We ran optB88-vdW//rev-vdW-DF2 on CO2(ads) → CO(ads) + O(ads) on Mo(110) with a preadsorbed CO density of 7.1 nm⁻² (1.12 nm² cell) (remark: not checked against measurements) and found that its reaction energy E_rxn, non-interacting separate adsorbates is -1.55 eV.
When the reaction (EtCp)* → cyclo[C(CHCH3)CHCHCHCH]* + H* on Ru(10-11) is calculated with r²SCAN+rVV10//rev-vdW-DF2 (remark: not checked against measurements), the reaction energy E_rxn, non-interacting separate adsorbates is -0.72 eV.